With r2SCAN+rVV10, we obtain for Pca2₁ Hf0.5Zr0.5O2 with 6.25% Ca on cation sites, compensated by vacancies on 3.12% of O sites (polar-phase (111) in-plane lattice, ε∥ = 0%, this phase in its lowest-energy epitaxial orientation, single quasirandom Hf15Zr15Ca2O62 supercell) an effective coordination of Ca atoms of 5.9, a mean interatomic distance from Ca to its bonded neighbors of 2.309 Å, an effective coordination of Hf atoms of 6.6, a mean interatomic distance from Hf to its bonded neighbors of 2.125 Å, an effective coordination of Zr atoms of 6.5 and a mean interatomic distance from Zr to its bonded neighbors of 2.139 Å.
With r2SCAN+rVV10, we obtain for (Ca, Zr) co-substituted perovskite BaTiO3 (4 Ca on Ba sites and 4 Zr on Ti sites per 8 formula units) (one quasirandom arrangement, vanishing stress tensor, sp. gr. P1) (remark: not checked against measurements) a Ca-site ECoN of 7.4, a maximum displacement d_max of Ca from its ideal site of 0.62 Å, a ⟨Ti–X⟩ bond length of 1.934 Å, a minimum Ti bond distance d_min of 1.789 Å, a Ti-site ECoN of 4.9 and a maximum displacement d_max of Ti from its ideal site of 0.29 Å.